{"compound": "isolated neutral Ca–In atom pair", "system": "lowest electronic state found, spin-unrestricted", "method": "scalar-relativistic r2SCAN", "difference between the numbers of majority- and minority-spin electrons at 1.2 Å": 3, "difference between the numbers of majority- and minority-spin electrons at 1.3 Å": 1, "difference between the numbers of majority- and minority-spin electrons at 1.4 Å": 1, "difference between the numbers of majority- and minority-spin electrons at 1.5 Å": 3, "difference between the numbers of majority- and minority-spin electrons at 1.6 Å": 3, "difference between the numbers of majority- and minority-spin electrons at 1.8 Å": 3}
{"compound": "isolated neutral As–W atom pair", "system": "lowest electronic state found, spin-unrestricted", "method": "scalar-relativistic Hartree-Fock", "remark": "unlike r2SCAN's", "difference between the numbers of majority- and minority-spin electrons at 1.2 Å": 3, "difference between the numbers of majority- and minority-spin electrons at 1.3 Å": 5, "difference between the numbers of majority- and minority-spin electrons at 1.4 Å": 5}
{"compound": "isolated neutral Ti–Os atom pair", "system": "lowest electronic state found, spin-unrestricted", "method": "scalar-relativistic r2SCAN", "difference between the numbers of majority- and minority-spin electrons at 0.7 Å": 0.00, "difference between the numbers of majority- and minority-spin electrons at 0.8 Å": 0.00, "difference between the numbers of majority- and minority-spin electrons at 0.9 Å": 0.00, "difference between the numbers of majority- and minority-spin electrons at 1 Å": 0.00, "difference between the numbers of majority- and minority-spin electrons at 1.1 Å": 0.00, "difference between the numbers of majority- and minority-spin electrons at 1.2 Å": 0.00}
{"compound": "an isolated pair of neutral S and Co atoms", "system": "lowest electronic state found, spin-unrestricted", "method": "scalar-relativistic r2SCAN", "remark": "spin-contaminated, so the true ground state's may differ", "difference between the numbers of majority- and minority-spin electrons at 0.35 Å": 1}
{"compound": "isolated neutral Ru–Cd atom pair", "system": "lowest electronic state found, spin-unrestricted", "method": "scalar-relativistic Hartree-Fock", "remark": "unlike r2SCAN's", "difference between the numbers of majority- and minority-spin electrons at 0.45 Å": 6, "difference between the numbers of majority- and minority-spin electrons at 0.5 Å": 6, "difference between the numbers of majority- and minority-spin electrons at 0.7 Å": 2, "difference between the numbers of majority- and minority-spin electrons at 1.1 Å": 4, "difference between the numbers of majority- and minority-spin electrons at 1.2 Å": 2, "difference between the numbers of majority- and minority-spin electrons at 1.8 Å": 4}
{"compound": "an isolated pair of neutral Cl and Au atoms", "system": "lowest electronic state found, spin-unrestricted", "method": "scalar-relativistic r2SCAN", "difference between the numbers of majority- and minority-spin electrons at 0.3 Å": 0.00, "difference between the numbers of majority- and minority-spin electrons at 0.35 Å": 0.00, "difference between the numbers of majority- and minority-spin electrons at 0.4 Å": 0.00, "difference between the numbers of majority- and minority-spin electrons at 0.45 Å": 0.00, "difference between the numbers of majority- and minority-spin electrons at 0.5 Å": 0.00, "difference between the numbers of majority- and minority-spin electrons at 0.6 Å": 0.00}
{"compound": "isolated neutral Se–Ba atom pair", "system": "lowest electronic state found, spin-unrestricted", "method": "scalar-relativistic r2SCAN", "difference between the numbers of majority- and minority-spin electrons at 0.3 Å": 2, "difference between the numbers of majority- and minority-spin electrons at 0.35 Å": 2, "difference between the numbers of majority- and minority-spin electrons at 0.4 Å": 0.00, "difference between the numbers of majority- and minority-spin electrons at 0.45 Å": 0.00, "difference between the numbers of majority- and minority-spin electrons at 0.5 Å": 2, "difference between the numbers of majority- and minority-spin electrons at 0.6 Å": 6}
{"compound": "an isolated pair of neutral Sn and Pb atoms", "system": "lowest electronic state found, spin-unrestricted", "method": "scalar-relativistic r2SCAN", "difference between the numbers of majority- and minority-spin electrons at 0.4 Å": 2, "difference between the numbers of majority- and minority-spin electrons at 0.45 Å": 2, "difference between the numbers of majority- and minority-spin electrons at 0.6 Å": 4, "difference between the numbers of majority- and minority-spin electrons at 0.7 Å": 2, "difference between the numbers of majority- and minority-spin electrons at 0.8 Å": 2, "difference between the numbers of majority- and minority-spin electrons at 0.9 Å": 2}
{"compound": "isolated neutral Cu–Ge atom pair", "system": "lowest electronic state found, spin-unrestricted", "method": "scalar-relativistic r2SCAN", "difference between the numbers of majority- and minority-spin electrons at 1.3 Å": 3, "difference between the numbers of majority- and minority-spin electrons at 1.4 Å": 3, "difference between the numbers of majority- and minority-spin electrons at 1.5 Å": 1, "difference between the numbers of majority- and minority-spin electrons at 1.6 Å": 1, "difference between the numbers of majority- and minority-spin electrons at 1.8 Å": 1, "difference between the numbers of majority- and minority-spin electrons at 2 Å": 1}
{"compound": "isolated neutral Li–Ir atom pair", "system": "lowest electronic state found, spin-unrestricted", "method": "scalar-relativistic r2SCAN", "difference between the numbers of majority- and minority-spin electrons at 0.9 Å": 0.00, "difference between the numbers of majority- and minority-spin electrons at 1 Å": 0.00, "difference between the numbers of majority- and minority-spin electrons at 1.1 Å": 0.00, "difference between the numbers of majority- and minority-spin electrons at 1.2 Å": 0.00, "difference between the numbers of majority- and minority-spin electrons at 1.3 Å": 2, "difference between the numbers of majority- and minority-spin electrons at 1.4 Å": 2}
{"compound": "an isolated pair of neutral Co and Au atoms", "system": "lowest electronic state found, spin-unrestricted", "method": "scalar-relativistic Hartree-Fock", "remark": "unlike r2SCAN's", "difference between the numbers of majority- and minority-spin electrons at 2.2 Å": 4}
{"compound": "isolated neutral Ca–Ga atom pair", "system": "lowest electronic state found, spin-unrestricted", "method": "scalar-relativistic LDA", "remark": "unlike r2SCAN's", "difference between the numbers of majority- and minority-spin electrons at 0.45 Å": 3, "difference between the numbers of majority- and minority-spin electrons at 1 Å": 1, "difference between the numbers of majority- and minority-spin electrons at 2.6 Å": 1}